Calculated properties

AlMoO3 in P63/mmc, temperature: 300 by Boltzmann equation in PET-OMat, on a structure that the potential relaxed and DFT didn't (remark: without scattering by spins) => κph,b (300 K, MLIP + BTE) 63.66 W m-1 K-1, κL along c at room temperature (MLIP-BTE) 38.52 W m-1 K-1
pyrochlore Tl2Ru2O7, (331) surface by r²SCAN => surface energy γ 1.02 J m-2
TiAuIn in R3m by r²SCAN => calculated E_gap 0.45 eV
La2BiO2 in Cmce, temperature: 300, bands: hse06 by Boltzmann transport at a constant relaxation time (r2SCAN's bands fitted to HSE06's, with spin-orbit coupling) => undoped Seebeck coefficient at room temperature 272 μV K⁻¹